We ran ωB97X-D3(BJ) on the product complex of the gas-phase ligand exchange Rh(C2H4)2(acac) + AlCl3 → Rh(C2H4)2Cl + Al(acac)Cl2 (singlet; acac: acetylacetonate) and found that its Rh-O distance (bond that the reaction breaks) is 4.59 Å, its Rh-O Mayer bond order (bond that the reaction breaks) is 0.00, its Al-Cl distance (bond that the reaction breaks) is 2.33 Å, its Al-Cl Mayer bond order (bond that the reaction breaks) is 0.60, its Rh-Cl distance (bond that the reaction forms) is 2.38 Å and its Rh-Cl Mayer bond order (bond that the reaction forms) is 0.54.